Calculated properties

GFN1-xTB (tight binding) run on trigonal ordered ZrS1.5Se0.5 (P3m1, trigonal) (remark: doubtful: it relaxed to a cell whose proportions differ from the given one's by over 8%) finished: frequency of the lowest Γ-point optical mode (negative values denote imaginary frequencies) = 26.60 cm^-1
DFT (LDA) run on trigonal AsGaIn2P2 (P3m1, trigonal) finished: bulk modulus B0 = 71 GPa
DFT-PBE run on trigonal LaLu2O6Y (P-3m1, trigonal) finished: mass per unit volume = 7.123 g/cc, average nearest-neighbour interatomic distance = 2.224 angstrom, a-axis lattice constant = 3.750 angstrom, cell parameter along the c axis = 12.89 angstrom, avg. NN distance at the Lu site (5 neighbors) = 2.177 angstrom
DFT (r2SCAN) run on LaAu (Cmcm), +0.5% biaxial strain in the (001) plane finished: first-shell La bond distance (max.) = 3.262 angstrom, (001) out-of-plane strain = -0.580 %
SCAN run on cubic Al4MgO8Zn (F-43m, cubic) finished: calculated Eg (direct) = 5.156 eV
RPBE run on hexagonal AsCa4O3Rb (P-6m2, hexagonal) finished: directionally averaged hole effective mass (harmonic mean) = 2.221 m_0
vdW-DF run on orthorhombic Co3GeSi2 (Cmmm, orthorhombic), +2% equibiaxial strain in (010) finished: density of electronic states g(E) within roughly 0.2 eV on either side of the Fermi level = 0.886 states/eV per atom, spin polarization P close to the Fermi level = -55.60 %, maximum spin magnetic moment on a single atom = 0.581 μ_B
DFT-PBE run on tetragonal Ba2HfO6Ta (P4/mmm, tetragonal), -3.6% [001] uniaxial strain finished: atomic volume = 14 A^3/atom